| formula | symmetry | system | functional | net spin moment of the cell [μB] | largest spin moment on one atom [μB] |
|---|---|---|---|---|---|
| graphite (C) | P63/mmc, no. 194 | v_{C}^{×} (site 2 of 2), 48 atoms per supercell | r2SCAN+rVV10 | 2 | 0.248 |